{"compound": "diamond(111), with one H on each top C atom, after replacing 13.7 H per nm² by Cl", "system": "removal of one surface atom as CCl4(g), 0.88 nm² slab cell", "method": "r2SCAN+rVV10", "remark": "not checked against measurements; an upper bound; its electronic state is in doubt; this coverage is unstable against its neighbours, or a lower structure was missed", "removal energy (at the easiest site found, with any ligands taken from the surface) [eV]": 1.10}
{"compound": "α-quartz SiO2(10-10) with 7.6 vicinal silanols per nm², after replacing 5.3 OH per nm² by Cl", "system": "removal of one surface atom as SiCl4(g), 1.31 nm² slab cell", "method": "RPBE//r2SCAN+rVV10", "remark": "not checked against measurements; an upper bound", "removal energy (at the easiest site found, with any ligands taken from the surface) [eV]": 5.11}
{"compound": "tetragonal SrTiO3(001) in a reconstructed, hydroxylated SrO-terminated form with OH shared between two Sr and lattice OH, after Cl substitution of 5.0 OH nm⁻²", "system": "removal of one surface atom as SrCl2(g), 1.21 nm² slab cell", "method": "RPBE//r2SCAN+rVV10", "remark": "not checked against measurements; a rebuilt layer, which a real surface needn't reach; an upper bound", "removal energy (at the easiest site found, with any ligands taken from the surface) [eV]": 2.57}
{"compound": "rearranged bare monoclinic ZrO2(001) after adsorption of 5.6 HBr/nm²", "system": "removal of one surface atom as ZrBr4(g), 1.07 nm² slab cell", "method": "rev-vdW-DF2//r2SCAN+rVV10", "remark": "not checked against measurements; a rebuilt layer, which a real surface needn't reach; an upper bound", "removal energy (at the easiest site found, with any ligands taken from the surface) [eV]": 3.33}
{"compound": "O-adsorbed GaAs(110) (θ = 0.7 O/nm², initially adsorbate-free surface)", "system": "removal of one surface atom as AsO(g), 1.35 nm² slab cell", "method": "r2SCAN+rVV10", "remark": "not checked against measurements; a rebuilt layer, which a real surface needn't reach; an upper bound", "removal energy (at the easiest site found, with any ligands taken from the surface) [eV]": 4.68}
{"compound": "initially bare wurtzite ZnO(10-10), after adsorbing 4.5 H per nm²", "system": "removal of one surface atom as H2O(g), 1.34 nm² cell", "method": "RPBE//r2SCAN+rVV10", "remark": "not checked against measurements; an upper bound", "removal energy (at the easiest site found, with any ligands taken from the surface) [eV]": 0.35}
{"compound": "HCl-covered 4H-SiC(11-20) (7.5 HCl per nm², starting from the bare surface)", "system": "removal of one surface atom as SiCl(g), 1.07 nm² slab cell", "method": "r2SCAN+rVV10", "remark": "not checked against measurements; an upper bound", "removal energy (at the easiest site found, with any ligands taken from the surface) [eV]": 8.71}
{"compound": "originally adsorbate-free Ge(100) with buckled dimer rows in p(2×2) order, with 7.8 Cl nm⁻² added by adsorption", "system": "removal of one surface atom as GeCl3(g), 1.28 nm² slab cell", "method": "rev-vdW-DF2//r2SCAN+rVV10", "remark": "not checked against measurements; a rebuilt layer, which a real surface needn't reach; an upper bound", "removal energy (at the easiest site found, with any ligands taken from the surface) [eV]": 1.93}
{"compound": "monolayer H-terminated Si(110) (one H per top Si atom) after adsorbing 3.2 HCl molecules per nm²", "system": "removal of one surface atom as SiCl2(g), 1.25 nm² slab cell", "method": "HSE06//r2SCAN+rVV10", "remark": "not checked against measurements; a rebuilt layer, which a real surface needn't reach; an upper bound", "removal energy (at the easiest site found, with any ligands taken from the surface) [eV]": 1.55}
{"compound": "GaN(0001), with three F for every four top Ga atoms, after replacing 1.0 N per nm² by 3 F each", "system": "removal of one surface atom as GaF3(g), 1.05 nm² slab cell", "method": "r2SCAN+rVV10", "remark": "not checked against measurements; a rebuilt layer, which a real surface needn't reach; an upper bound; the polar slab has an unscreened field", "removal energy (at the easiest site found, with any ligands taken from the surface) [eV]": 5.25}
{"compound": "I adsorbed on clean Rh(100), coverage 7.0 nm⁻²", "system": "removal of one surface atom as Rh(g), 1.15 nm² slab cell", "method": "rev-vdW-DF2//r2SCAN+rVV10", "remark": "not checked against measurements; an upper bound; r2SCAN+rVV10's magnetism here may be an artefact", "removal energy (at the easiest site found, with any ligands taken from the surface) [eV]": 6.29}
{"compound": "H-adsorbed ZrN(100) (θ = 28.6 H/nm², initially adsorbate-free surface)", "system": "removal of one surface atom as Zr(g), 0.84 nm² slab cell", "method": "rev-vdW-DF2//r2SCAN+rVV10", "remark": "not checked against measurements; a rebuilt layer, which a real surface needn't reach; an upper bound", "removal energy (at the easiest site found, with any ligands taken from the surface) [eV]": 10.34}
{"compound": "initially bare Si0.5Ge0.5(100), with buckled dimers (p(2×2)), after adsorbing 8.2 H per nm²", "system": "removal of one surface atom as GeH2(g), 1.23 nm² cell", "method": "RPBE//r2SCAN+rVV10", "remark": "not checked against measurements; a rebuilt layer, which a real surface needn't reach; an upper bound; one random arrangement of the alloy", "removal energy (at the easiest site found, with any ligands taken from the surface) [eV]": 2.90}
{"compound": "Br adsorbed on clean Ir(100), coverage 3.4 nm⁻²", "system": "removal of one surface atom as Ir(g), 1.18 nm² slab cell", "method": "r2SCAN+rVV10", "remark": "not checked against measurements; an upper bound", "removal energy (at the easiest site found, with any ligands taken from the surface) [eV]": 7.79}
{"compound": "initially bare Co(0001), after adsorbing 14.3 H per nm²", "system": "removal of one surface atom as Co(g), 0.63 nm² cell", "method": "r2SCAN+rVV10", "remark": "not checked against measurements; an upper bound", "removal energy (at the easiest site found, with any ligands taken from the surface) [eV]": 6.23}
{"compound": "initially bare Ta(110), after adsorbing 6.5 Cl per nm²", "system": "removal of one surface atom as TaCl5(g), 0.92 nm² cell", "method": "RPBE//r2SCAN+rVV10", "remark": "not checked against measurements; an upper bound", "removal energy (at the easiest site found, with any ligands taken from the surface) [eV]": 7.05}